Calculations on a neutral vacancy on the lanthanum sublattice (14-fold site) in La₃Cu₄P₄ (space group Immm, #71) (33-atom cell, from the pure elements) with HSE06 (remark: doubtful: it includes the strain energy of another functional's geometry) yield a formation energy of 3.07 eV.

Calculations on a neutral native titanium interstitial in TiNbC (space group R3m, #160) (24-atom cell) with HSE06 yield a density of states within about 0.4 eV of the Fermi level of 0.436 states/eV per atom.

Calculations on a neutral vacancy on the magnesium sublattice (site 1 of 2) in ordered Mg₀.₄Cd₀.₆S (space group R3m, #160) (30-atom cell) with r2SCAN yield a mean outward shift of the defect site's first shell of neighbours of 0.077 Å and a largest shift of a host atom of 0.176 Å.

Calculations on SrSn₅Te₆ (space group C2/m, #12) with r2SCAN yield a lattice constant a of 7.915 Å, a lattice constant b of 13.66 Å and a lattice constant c of 7.926 Å.

Calculations on the Ba₂PtGa(112̄0) surface (space group R3m, #160) (4.5 Å film) with HSE06 yield a computed band gap of 0.00 eV.

Calculations on CoNiW₂P₄ (space group P3̄m1, #164) with r2SCAN yield a lattice constant a of 3.310 Å and a lattice constant c of 11.15 Å.

Calculations on aluminum on the boron site in GdRu₃B₂ (space group P6/mmm, #191) (1 in 12) with PBEsol yield a density of states within about 0.4 eV of the Fermi level of 0.706 states/eV per atom, a spin polarisation near the Fermi level of 5.22 %, a net spin moment of the cell of 40.54 μB and a largest spin moment on one atom of 7.017 μB.

Calculations on the CaRuSn(100) surface (space group P4/nmm, #129) (11.3 Å film) with HSE06 yield a density of states within about 0.2 eV of the Fermi level of 0.325 states/eV per atom.

With r²SCAN0, we obtain for Hf3Zr2S9Se (space group P3m1) a computed widest gap near the Fermi level of 2.075 eV and a computed gap between filled and empty levels of 2.075 eV.

With PBEsol, we obtain for SrPb₂Te₂Se (space group Immm, #71) a formation energy of -0.88 eV per atom.

With PBEsol, we obtain for a neutral W-on-Ag antisite (next to 4 Ag, 6 Mo and 2 W) in WMoIrAg (space group Pmm2) (32-atom cell, from the pure elements) a formation energy of -0.47 eV.

Calculations on Ca3Mg2In2 (space group Immm) with HSE12s yield a density of states within about 0.2 eV of the Fermi level of 0.382 states/eV per atom.

Calculations on Sr2ZrPbO6 (space group R3) with r2SCAN (remark: doubtful) yield a formation energy of -2.75 eV per atom.

With vdW-DF3-opt2, we obtain for a neutral magnesium-on-copper antisite defect in CaMg₂Cu₂ (space group C2/m, #12) (45-atom cell) a density of states within about 0.4 eV of the Fermi level of 0.459 states/eV per atom.

Calculations on the L12 MnPd₃(111) surface (space group Pm3̄m, #221) (6.7 Å film) with r2SCAN (remark: doubtful: it includes the strain energy of another functional's geometry) yield a surface energy of 1.51 J/m².

Calculations on gallium on the indium site in barium indium oxide (Ba₂In₂O₅) (space group C2/m, #12) (1 in 8) with r2SCAN yield a substitution energy of -0.67 eV.

Calculations on a neutral zinc-on-nickel antisite defect (site 1 of 2) in Ni₆ZnSn (space group P6̄m2, #187) (24-atom cell) with r²SCAN+rVV10 (remark: doubtful) yield a spin polarisation near the Fermi level of -23.51 % and a net spin moment of the cell of 2.319 μB.

Calculations on a neutral Mg-on-Nb antisite (site 1 of 2) in MgZrNb2O8 (space group C2) (24-atom cell) with PBEsol+SOC yield a net spin moment of the cell of 2.998 μB, a largest spin moment on one atom of 0.565 μB and a largest orbital moment on one atom, in size of 0.003 μB.

Calculations on NbZn₇Se₈ (space group Cm, #8) (close pair) with HSE06 (remark: doubtful) yield a largest spin moment on one atom of 2.033 μB.

Calculations on sodium on the calcium site (next to 5 Ca, 8 Mg and 1 Sc) in Ca₃Mg₄Sc (space group P4/mmm, #123) (1 in 12) with PBEsol yield a density of states within about 0.4 eV of the Fermi level of 0.909 states/eV per atom.

With MACE-MPA-0 (machine-learned potential), we obtain for the (100) surface of BeCd3Te4 (space group I-42m) (15.7 Å film) a surface energy of 0.54 J/m².

Calculations on Sb substituting for Sn in In7Sn2 (space group P-31m) (1 in 6) with HSE06 (remark: doubtful: it includes the strain energy of another functional's geometry) yield a substitution energy of 0.12 eV.

With HSE06, we obtain for La₂SnO₅ (space group Pbam, #55) a computed widest gap near the Fermi level of 3.854 eV and a computed gap between filled and empty levels of 3.854 eV.

Calculations on the Au₇Cu₂(101̄0) surface (space group P6̄2m, #189) (6.7 Å film) with HSE06 yield a density of states within about 0.2 eV of the Fermi level of 0.270 states/eV per atom.

Calculations on AgInP₂Se₆ (space group P3̄1c, #163) with PET-OMat-S (machine-learned potential) (remark: doubtful: it includes the strain energy of another functional's geometry) yield a formation energy of -0.22 eV per atom.

Calculations on a neutral vacancy on the copper sublattice in Ti₂WCu (space group P4/mmm, #123) (32-atom cell, from the pure elements) with BEEF-vdW (remark: doubtful: it includes the strain energy of another functional's geometry) yield a formation energy of 1.49 eV.

With r²SCAN+SOC, we obtain for the Zr₄Zn₃Al(110) surface (space group P4/mmm, #123) (8.6 Å film) (remark: doubtful: it includes the strain energy of another functional's geometry) a surface energy of 1.71 J/m².

With rev-vdW-DF2, we obtain for Zr₃Pd₄ (space group R3̄, #148) a density of states within about 0.4 eV of the Fermi level of 0.805 states/eV per atom.

With HSE12, we obtain for ordered Zr₀.₅Ti₀.₅C (space group R3̄m, #166) a density of states within about 0.2 eV of the Fermi level of 0.092 states/eV per atom.

Calculations on RuIn₂ (space group P4/mmm, #123) with r²SCAN+SOC yield a volume of 21.0 Å³ per atom.

With r2SCAN, we obtain for Ta₂Co₃ (space group Fdd2, #43) a lattice constant a of 8.323 Å, a lattice constant b of 11.79 Å, a lattice constant c of 5.353 Å, a density of 13.62 g/cm³, a mean distance to the nearest neighbour of 2.401 Å and a mean distance from Ta to its 8 nearest neighbours of 2.613 Å.

Calculations on tin on the lead site in plattnerite (plumbic oxide) (1 in 8) with HSE06 yield a computed widest gap near the Fermi level of 0.558 eV and a computed gap between filled and empty levels of 0.558 eV. Experimentally, undoped PbO2 (β, P42/mnm) has an optical gap of 1.7 eV.